{"compound": "SnSi3C2Ge2", "space_group": "Cm", "method": "PET-OMat-S (machine-learned potential)", "formation energy [eV/atom]": 0.28}